DFT results

ωB97M-V//ωB97X-D3(BJ) predicts that gaseous B(OH)3 (name: trihydroxyborane) (remark: not checked against measurements) has a vertical ionization energy of 12.21 eV and an adiabatic ionization energy of 11.57 eV.
ωB97M-V//ωB97X-D3(BJ) gives gaseous PH(SiH3) (name: hydrido(silyl)phosphorus) (remark: not checked against measurements) a vertical ionization energy of 9.27 eV, an adiabatic ionization energy (the cation is rearranged) of 7.64 eV, a vertical electron affinity of 1.68 eV, an adiabatic electron affinity of 1.85 eV and an anion vertical detachment energy of 1.98 eV.
PBE0-D3(BJ)//ωB97X-D3(BJ) gives gaseous MoFCl5 (name: pentachlorofluoromolybdenum) (remark: not checked against measurements) a vertical ionization energy of 10.88 eV, an adiabatic ionization energy of 10.04 eV, a vertical electron affinity of 4.49 eV, an adiabatic electron affinity of 4.74 eV and an anion vertical detachment energy of 4.85 eV.
CCSD(T)//ωB97X-D3(BJ) gives gaseous SbCl (name: antimony monochloride) (remark: not checked against measurements) a vertical ionization energy of 8.42 eV, an adiabatic ionization energy of 8.38 eV, a vertical electron affinity of 1.36 eV, an adiabatic electron affinity of 1.51 eV and an anion vertical detachment energy of 1.57 eV.
CCSD(T)//ωB97X-D3(BJ) predicts that gaseous styrene has a vertical ionization energy of 8.64 eV and an adiabatic ionization energy of 8.45 eV.
PBE0-D3(BJ)//ωB97X-D3(BJ) gives gaseous Al(iPr)Cl (name: chloro(isopropyl)aluminium) (remark: not checked against measurements) a vertical ionization energy of 7.54 eV, a vertical electron affinity of 1.07 eV, an adiabatic electron affinity of 1.45 eV and an anion vertical detachment energy of 1.74 eV.
r2SCAN-D4//ωB97X-D3(BJ) gives gaseous GeCl(OEt) (name: chloro(ethoxo)germanium) (remark: not checked against measurements) a vertical ionization energy of 9.86 eV, an adiabatic ionization energy of 9.30 eV, a vertical electron affinity of 0.55 eV, an adiabatic electron affinity of 0.89 eV and an anion vertical detachment energy of 1.31 eV.
r2SCAN-D4//ωB97X-D3(BJ) predicts that gaseous Hguan (name: N,N'-diisopropyl-N'',N''-dimethylguanidine) (remark: this method's mean absolute error is over its lab check's limit) has a vertical ionization energy of 7.58 eV.
r2SCAN-D4//ωB97X-D3(BJ) predicts that gaseous SbH2(NHMe) (name: dihydrido(methylamido)antimony) (remark: not checked against measurements) has a vertical ionization energy of 8.66 eV and an adiabatic ionization energy of 7.82 eV.
B2GP-PLYP-D3(BJ)//ωB97X-D3(BJ) predicts that gaseous RhClBr2 (name: dibromochlororhodium) (remark: not checked against measurements; a ground state's spin is unsure; spin-contaminated; an electronic state is unsure) has a vertical ionization energy of 10.01 eV.
PBE0-D3(BJ)//ωB97X-D3(BJ) predicts that gaseous CuH(dmap) (name: (1-dimethylamino-2-propoxo)hydridocopper) (remark: not checked against measurements) has a vertical ionization energy of 8.21 eV, an adiabatic ionization energy (the cation is rearranged) of 5.31 eV and an adiabatic electron affinity of 1.60 eV.
ωB97M-V//ωB97X-D3(BJ) gives gaseous Ni(PH3) (name: (phosphine)nickel) (remark: not checked against measurements; unsure, as CCSD(T) disagrees; the double hybrid and the other functionals disagree) a vertical ionization energy of 6.11 eV.
ωB97M-V//ωB97X-D3(BJ) gives gaseous Mo(NtBu)Me2 (name: (tert-butylimido)dimethylmolybdenum) (remark: not checked against measurements) a vertical ionization energy of 7.67 eV, an adiabatic ionization energy of 6.39 eV and a vertical electron affinity of 0.69 eV.
ωB97M-V//ωB97X-D3(BJ) gives gaseous PtBr(CO) (name: bromo(carbonyl)platinum) (remark: not checked against measurements) a vertical ionization energy of 9.64 eV and an adiabatic ionization energy of 9.68 eV.
CCSD(T)//ωB97X-D3(BJ) predicts that gaseous EtCOOH (name: propionic acid) has a vertical ionization energy of 10.79 eV and an adiabatic ionization energy of 10.41 eV.
ωB97M-V//ωB97X-D3(BJ) gives gaseous SiFClI (name: chlorofluoroiodosilyl radical) (remark: not checked against measurements) a vertical ionization energy of 8.84 eV, a vertical electron affinity of 2.07 eV, an adiabatic electron affinity of 3.10 eV and an anion vertical detachment energy of 3.69 eV.
CCSD(T)//ωB97X-D3(BJ) predicts that gaseous ReF6 (name: rhenium hexafluoride) (remark: not checked against measurements; a large triples correction) has a vertical ionization energy of 11.22 eV, an adiabatic ionization energy of 11.07 eV and an anion vertical detachment energy of 4.96 eV.
PBE0-D3(BJ)//ωB97X-D3(BJ) gives gaseous InCl2I (name: dichloroiodoindium) (remark: not checked against measurements) a vertical ionization energy of 10.15 eV, an adiabatic ionization energy of 9.68 eV and an adiabatic electron affinity of 2.44 eV.
r2SCAN-D4//ωB97X-D3(BJ) gives gaseous BCl(NMe2) (name: chloro(dimethylamido)boron) (remark: not checked against measurements) a vertical ionization energy of 7.99 eV, an adiabatic ionization energy of 6.55 eV, a vertical electron affinity of -0.09 eV, an adiabatic electron affinity of 0.34 eV and an anion vertical detachment energy of 0.88 eV.
ωB97M-V//ωB97X-D3(BJ) predicts that gaseous SiCl2(PH3) (name: dichloro(phosphine)silicon) (remark: not checked against measurements) has a vertical ionization energy of 8.63 eV, an adiabatic ionization energy of 7.93 eV, an adiabatic electron affinity (the anion is in loosely held pieces) of 0.98 eV and an anion vertical detachment energy (the anion is in loosely held pieces) of 1.44 eV.
ωB97M-V//ωB97X-D3(BJ) predicts that gaseous SiHMeCl (name: chlorohydrido(methyl)silicon) (remark: not checked against measurements) has a vertical ionization energy of 8.16 eV, an adiabatic ionization energy of 7.10 eV, a vertical electron affinity of 0.93 eV and an anion vertical detachment energy of 2.34 eV.
PBE0-D3(BJ)//ωB97X-D3(BJ) gives gaseous RuF(CO)4 (name: tetracarbonylfluororuthenium) (remark: not checked against measurements) a vertical ionization energy of 8.06 eV, an adiabatic ionization energy of 7.63 eV, a vertical electron affinity of 1.98 eV, an adiabatic electron affinity of 2.63 eV and an anion vertical detachment energy of 3.66 eV.
r2SCAN-D4//ωB97X-D3(BJ) gives gaseous MoCl(CO)4 (name: tetracarbonylchloromolybdenum) (remark: not checked against measurements) a vertical ionization energy of 8.51 eV, a vertical electron affinity of 3.17 eV, an adiabatic electron affinity of 3.59 eV and an anion vertical detachment energy of 3.83 eV.
B2GP-PLYP-D3(BJ)//ωB97X-D3(BJ) predicts that gaseous GeMe3F (name: fluorotrimethylgermane) (remark: not checked against measurements) has a vertical ionization energy of 10.62 eV and an adiabatic ionization energy of 9.60 eV.
r2SCAN-D4//ωB97X-D3(BJ) gives gaseous Cu(N2) (name: (dinitrogen)copper) (remark: not checked against measurements) a vertical ionization energy of 8.14 eV, an adiabatic ionization energy of 6.93 eV, a vertical electron affinity of 1.26 eV, an adiabatic electron affinity of 1.26 eV and an anion vertical detachment energy of 1.27 eV.
B2GP-PLYP-D3(BJ)//ωB97X-D3(BJ) predicts that gaseous TeMe(SH) (name: methyl(sulfanyl)tellurium) (remark: not checked against measurements) has a vertical ionization energy of 8.29 eV, an adiabatic ionization energy of 7.89 eV, an adiabatic electron affinity of 0.81 eV and an anion vertical detachment energy of 1.67 eV.
r2SCAN-D4//ωB97X-D3(BJ) predicts that gaseous BBr2 (name: boron dibromide) (remark: not checked against measurements) has a vertical ionization energy of 8.53 eV, a vertical electron affinity of 0.73 eV, an adiabatic electron affinity of 1.38 eV and an anion vertical detachment energy of 2.23 eV.
PBE0-D3(BJ)//ωB97X-D3(BJ) predicts that gaseous SiH3(CF3) (name: (trifluoromethyl)silane) (remark: not checked against measurements) has a vertical ionization energy of 12.04 eV.
ωB97M-V//ωB97X-D3(BJ) predicts that gaseous AsOF2 (name: difluorooxoarsenic) (remark: not checked against measurements; spin-contaminated) has a vertical ionization energy of 12.07 eV.
ωB97M-V//ωB97X-D3(BJ) predicts that gaseous CHClBrI (name: bromochloroiodomethane) has a vertical ionization energy of 9.72 eV.
PBE0-D3(BJ)//ωB97X-D3(BJ) gives gaseous SbO2Cl (name: chlorodioxoantimony) (remark: not checked against measurements) a vertical ionization energy of 11.30 eV, an adiabatic ionization energy of 10.81 eV, a vertical electron affinity of 2.05 eV, an adiabatic electron affinity of 3.49 eV and an anion vertical detachment energy of 4.14 eV.
r2SCAN-D4//ωB97X-D3(BJ) gives gaseous Zn(allyl)Cl (name: (allyl)chlorozinc) (remark: not checked against measurements) a vertical ionization energy of 8.90 eV, an adiabatic ionization energy of 8.41 eV, an adiabatic electron affinity of 0.62 eV and an anion vertical detachment energy of 1.62 eV.